Simulation summary

[HSE06] orthorhombic EuScZn4 intermetallic (#47): computed bandgap energy = 0.00 eV
[PBEsol] tetragonal magnesium zinc lead arsenide MgZnPb2As4 (#82), +2.4% uniaxial strain along [100] (remark: without LO-TO splitting): maximum zone-center phonon frequency (no LO-TO splitting) = 293 cm^-1
[PBEsol] triclinic sodium tribromide (#2) (remark: doubtful: it relaxed to a cell whose proportions differ from the given one's by over 8%): incompressibility = 8 GPa
[r2SCAN] Fr6H2BrCl3 (Cm), -3% biaxial strain in the (100) plane (remark: without LO-TO splitting): maximum zone-center phonon frequency (no LO-TO splitting) = 578 cm^-1
[HISS] hexagonal Ca2Cu2GeSi (#187) (remark: doubtful: it relaxed to a cell whose proportions differ from the given one's by over 8%): volume per atom = 20.9 A^3/atom
[PBEsol] stannite Cu2CdSnS4 (I-42m): volume per atom = 20.7 A^3/atom
[LDA] tetragonal potassium azide (#123), on the lattice of RbN3: computed lowest direct bandgap = 3.369 eV
[PBEsol] Mg2SiSn (I4/mmm): formation energy = -0.01 eV per atom
[r2SCAN] cubic VRuIrGa intermetallic (#216), at 4.5 GPa (remark: without LO-TO splitting): maximum zone-center phonon frequency (no LO-TO splitting) = 247 cm^-1
[rSCAN] LaPd2Sn (R-3m): volume per atom = 22.5 A^3/atom
[PET-OMat-S (machine-learned potential)] monoclinic Cd3SSe2TeZn (#8), +2% uniaxial strain along [010] (remark: without LO-TO splitting): maximum zone-center phonon frequency (no LO-TO splitting) = 248 cm^-1
[r2SCAN+D3(BJ)-ATM+SOC] cubic cesium vanadium nitride CsVN2 (#227): formation energy = -0.99 eV per atom